DFT results

formula	case	theory	remark	result
bixbyite scandium(III) oxide	defect pair of O-site N and Sc-site Al, charge 0, C1 symmetry, atom: the defect's N, with 1 Al, 3 Sc and 2 O as neighbours	RPBE at r2SCAN's lattice	-	ωE (stiffest axis, all other atoms clamped) 564 cm-1
product complex (PC) for the ligand exchange WOF4(g) + In(CH3)3(g) → WO(CH3)F3(g) + In(CH3)2F(g)	calculated as a singlet	PBE0-D3(BJ)//ωB97X-D3(BJ) (ωB97X-V for some structures)	not checked against measurements	ΔH_298 with respect to the isolated reactants -111.4 kJ mol⁻¹
interstitial-type O defect near the interface of a monoclinic HfO2(001) layer on non-crystalline SiO2	6.3 Å into the monoclinic HfO2 from interface 1, bonded to 3 Hf + 1 O at charge +2, bonded to 3 Hf at charge -2	TASK	one site in one model; shallow levels aren't counted; the defect moves or rebonds away from this site; its depth differs with its charge	stable charge state with the Fermi level at the VBM of monoclinic HfO2 2 e; stable charge state for a Fermi level at the conduction band bottom of monoclinic HfO2 -2 e
clean monoclinic HfO2(-111) slab	C atom (in C11H10Co2O5; bonded to O and Co, and to Hf of the surface) of the adsorbed product of the step CCTBA → CO* + C11H10Co2O5* (CCTBA dissociates at its Co-C bond), adsorption density 0.76 nm⁻²	r2SCAN on r2SCAN+rVV10 geometries	the product may have lower forms; less sure, as electrons probably drifted into a level that the hole pulls down	Bader charge on C in the core-hole state, including the charge of the hole 0.31 e; extra electrons in the adsorbate's Bader volumes with the core hole relative to the ground state (overestimate of charge transfer) 0.21
Si-Si bond cleavage in Si(OH)3-SiF3 (a cluster model of silicon) by F⁻ in aqueous solution	explicit solvation by 3 further H2O, 1 mol dm⁻³ etchant, by an associative mechanism	PBE0-D3(BJ)/SMD//B3LYP-D4	this method missed its lab check	ΔG‡ at 25 °C (maximum rise in G from the reactants or any prior minimum) 29.4 kJ mol⁻¹; log10(k_Eyring/s⁻¹) per bond at 25 °C with 1 mol/L etchant 7.6
bare monoclinic ZrO2(-111)	surface Zr atom (bonded to 6 O, and to C of the adsorbate; 0.9 Å below the adsorbate-free surface's top heavy atom) beside intact adsorbed GaEt3, coverage 0.75 per nm²	HSE06 ΔSCF on r2SCAN+rVV10 geometries	its lab check passed, but had no case like this; less sure for a transition metal in a compound	EB(Zr 3d5/2) − EB(substrate Zr 3d5/2) 0.06 eV
amorphous In-Zn oxide (In:Zn = 2:1)	O atom (bonded to 3 In and 1 Zn; 3.81 Å from the defect) at an O vacancy holding two H (charge 0; as two H on metals; the missing O was bonded to 4 In; nearest metals In at 1.7 Å, In at 2.4 Å, In at 2.4 Å, In at 2.8 Å and Zn at 3.7 Å)	r2SCAN meta-GGA	such values missed their lab check; a learned potential made the glass; includes a lasting rearrangement of the glass	electric quadrupole coupling constant C_Q of the O-17 nucleus 2.07 MHz; EFG asymmetry parameter η 0.40
atomic phosphorus on W(100)	1.2 P/nm², most stable site	RPBE on rescaled rev-vdW-DF2 geometries	the same calculation in rev-vdW-DF2 missed its lab check on pure metals	energy of adsorption per phosphorus atom from PH3 gas with 3/2 H2 gas given off (negative for an exothermic process) -3.02 eV
non-polar orthorhombic (Pbcn) HfO2 with Sr on 3.12% of the cation sites and Nb on 6.25% of the cation sites	stress-free, one quasi-random Hf29Nb2SrO64 cell	GGA-PBEsol	not checked against measurements	shortest cell edge in the pseudocubic setting 4.919 Å; intermediate pseudo-cubic cell parameter 5.198 Å; longest pseudocubic lattice constant 5.712 Å
W substituting for Mo at the coincidence interface of tetragonal MoSi2(110) with Ti-terminated TiN(111)	one solute atom per 0.71 nm², matched at 4:9 surface cells, rotated by 0.1°, TiN strained by 0.9% and 0.6%	RPBE	the same calculation in r2SCAN missed its lab check; an idealized interface, with no sites tried inside the TiN; the conductor would break within itself first	Rice-Wang change in work of separation per solute atom, solute on the TiN fracture surface (negative if embrittling) 3.76 eV
a 5-atom Ti cluster on bare Si(100), with buckled dimers (p(2×2))	lowest form found, unreacted with the surface	rev-vdW-DF2	the same calculation in r2SCAN+rVV10 missed its lab check; an atom lies within the surface; the intact adatom is only metastable; a larger cell may hold a lower, longer shape; rests on an intact structure that is metastable against reacting with the surface; the flat form isn't level	energy released per atom when isolated adatoms aggregate into the cluster (positive if exothermic) -0.09 eV
Ga-doped polar orthorhombic Hf0.25Zr0.75O2 (Pca2₁) with Ga on 12.5% of cation sites and charge-compensating vacancies on 3.12% of O sites	stress-free, one Zr21Hf7Ga4O62 SQS, monodomain, 1 = long axis, 3 = polarization direction with fluorite as the nonpolar reference	GGA-PBEsol	not checked against measurements; the polar phase is strongly distorted	effective piezoelectric coefficient d33,f of a clamped film along c -4.00 pm/V
reaction Al(N(CH3)2)2(Cp)* → Al(N(CH3)2)2* + (Cp)* on Al/Cu-terminated θ-CuAl2(101)	-	optB88-vdW//rev-vdW-DF2	the same calculation in rev-vdW-DF2 missed its lab check; the surface itself rearranges; the saddle has no imaginary mode on a rigid slab	activation barrier relative to the adsorbed reactant 0.36 eV
beta-carborundum	Si-site Fe, total spin moment of 3 μB in the +1 charge state and 4 μB in the 0 charge state	DD-r2SCAN	from an extrapolated curve; such barriers missed their lab check, and real ones can be far lower	classical barrier for electron capture at charge state +1 (configuration-coordinate diagram) 2.00 eV; classical hole capture barrier at charge 0 from the configuration coordinate diagram 0.21 eV
bare (110) face of RuAl	C atom (bonded to H and 2 C, and to Al and Ru of the surface; one of 2 alike) of intact adsorbed RuCp2, adsorption density 1.00 nm⁻²	PBEsol ΔSCF on r2SCAN+rVV10 geometries	not checked against measurements; partly dissociated, with a bond stretched by over 18%; at best metastable, as a reacted form is lower	vacuum-referenced C 1s binding-energy shift (work function of the adsorbate-free surface added) vs. C bonded to H, 2 C and Ru in gas-phase bis(cyclopentadienyl)ruthenium -0.87 eV
short-circuited Ir/PbTiO3/Ir heterostructure (tetragonal P4mm film, all layers (001)-oriented)	16 cation planes thick, ending in TiO2 below and PbO above, fcc Ir strained to fit the film, abrupt single-domain model, at the bottom electrode	LDA on r2SCAN+rVV10 geometries	the same calculation in r2SCAN+rVV10 missed its lab check; carriers spilled into the film in r2SCAN+rVV10, so barriers and fields reflect a pinned band edge, not the interface; includes any change in the interface's bonding	change in electron barrier height on polarisation reversal (pointing away from the electrode minus towards it) 0.95 eV